{"formula": "MgO", "sg": "Fm-3m", "case": "Ga on Mg's site next to Ga on Mg's site, in its lowest form at each charge", "xc": "DFT (r2SCAN)", "remark": "the pair may not be bound; not checked against measurements", "lowest principal value of the elastic dipole (positive if it expands the crystal) (charge -2, Fermi level at the valence band top) [eV]": 25.6, "middle principal value of the elastic dipole (positive if it expands the crystal) (charge -2, Fermi level at the valence band top) [eV]": 29.3, "highest principal value of the elastic dipole (positive if it expands the crystal) (charge -2, Fermi level at the valence band top) [eV]": 35.4}